Simulation summary

4H-carborundum, vanadium atom occupying a Si lattice site next to a Cl atom occupying a C lattice site, 4H polytype, charge +3, spin 1/2, on the quasi-cubic site of C and the quasi-cubic site of Si, about Cs symmetry, nucleus: V with 4 C at 1.88 to 2.22 Å, 1 Cl at 2.47 Å and 3 Si at 2.57 to 2.62 Å, part of the defect and with the most spin by HSE06 (remark: transition-metal guests' couplings missed their lab check; the orbital term is left out, and may be large) → ⁵¹V isotropic HFCC -122 MHz, axial anisotropy (A∥ − A_iso)/2 of the ⁵¹V hyperfine tensor -90.5 MHz